First-principles data

compound; symmetry; functional; remark; magnetic moment [μ_B/atom]
Re3Mn; P6_3/mmc; r²SCAN; -; 0.00
In2VTe4; P-3m1; r2SCAN+rVV10; the magnetic order is undecided; 0.00
La3Ru2P2O4; I4/mmm; r²SCAN; -; 0.00
V2Si2O7; P-31m; r2SCAN+U; -; 0.00
zinc-blende BeS; F-43m; r2SCAN+rVV10; -; 0.00
LiMnIr6; Pmmm; r²SCAN; -; 0.00
CsInSb4; C2; r2SCAN+rVV10; -; 0.00
MoO3 (molybdenum(VI) oxide); R-3; r²SCAN; -; 0.00
SrCaScN2; P3m1; r²SCAN; -; 0.00
BaWO4; P21/c; r2SCAN+U; -; 0.00
tetragonal tungsten bronze Ba3Ta5O15; -; r²SCAN; -; 0.00
BaGe2As2; P4_2mc; r²SCAN; -; 0.00